Computed values

At the mTASK level, Sc2PSbO8 (Cmmm) shows a calculated energy band gap of 2.66 eV.
According to SevenNet-l3i5 (machine-learned potential), Cr2Co3 (I4/mmm) has a bulk modulus B0 of 272 GPa.